{"formula": "Ca2Zn3Ga4Sn", "sg": "P-4m2", "case": "neutral Zn vacancy (5-fold site), periodic cell with 30 atoms", "xc": "HSEsol", "mean density of states in a window of roughly ±0.4 eV centred on E_F [states/eV per atom]": 0.265}
{"formula": "(110)-oriented ScNi5Al4 surface", "sg": "P4/mmm", "case": "slab thickness = 8.2 Å", "xc": "hybrid DFT (HSE06)", "mean density of states in a window of roughly ±0.2 eV centred on E_F [states/eV per atom]": 0.341}
{"formula": "YAuAl", "sg": "Pnma", "case": "Au-site Cd, on 1 of 8 sublattice sites", "xc": "DFT (r2SCAN)", "a [Å]": 7.215, "lattice parameter b [Å]": 4.485, "cell parameter along the c axis [Å]": 7.784, "average of the 4 shortest interatomic distances from the doping site [Å]": 2.753, "relative change in mean atomic volume [%]": 1.200}
{"formula": "SrLaCu2As2", "sg": "P-3m1", "case": "neutral Sr-on-La antisite, 24-atom cell, chemical potentials of the pure elements", "xc": "vdW-DF2", "remark": "doubtful: it includes the strain energy of another functional's geometry", "defect formation enthalpy ΔH_f [eV]": 0.10}
{"formula": "ferruccite (NaBF4)", "sg": "Cmcm", "case": "(100) facet, slab thickness = 3.4 Å", "xc": "DFT (PBEsol)", "specific surface energy [J m-2]": 0.13}
{"formula": "(100)-oriented V5Pd7 surface", "sg": "C2/m", "case": "slab thickness = 4.1 Å", "xc": "hybrid DFT (HSE06)", "remark": "doubtful: the cells may be in different spin or electronic states, so their differences needn't come from the stated change", "net magnetic moment μ [μB per atom]": 1.28}
{"formula": "(001)-oriented Sc3Au2Ga4 surface", "sg": "C2/m", "case": "slab thickness = 21.9 Å", "xc": "r2SCAN+SOC", "mean density of states in a window of roughly ±0.2 eV centred on E_F [states/eV per atom]": 0.420}
{"formula": "Mg2Sn3O8", "sg": "C2/m", "xc": "HSE12s", "calculated band gap E_g [eV]": 4.54}
{"formula": "BaPd2Ag4", "sg": "I4/mmm", "case": "(100) surface, 7.0 Å film", "xc": "DFT (LDA)", "WF [eV]": 3.87}
{"formula": "(110)-oriented MgNi2H3 surface", "sg": "Cmce", "case": "slab thickness = 6.0 Å", "xc": "DFT (r2SCAN)", "separation of the film's two opposite outermost atomic planes [Å]": 5.354, "minimum interatomic distance [Å]": 1.567}
{"formula": "Ge2Si5C5Sn2", "sg": "R3m", "case": "neutral Ge-on-Sn antisite (site 1 of 2), 42-atom cell, from the pure elements", "xc": "DFT (r2SCAN)", "defect formation enthalpy ΔH_f [eV]": -0.78}
{"formula": "(11-20)-oriented Sc2CuGa3 surface", "sg": "P3m1", "case": "slab thickness = 6.3 Å", "xc": "hybrid DFT (HSE06)", "WF [eV]": 4.12}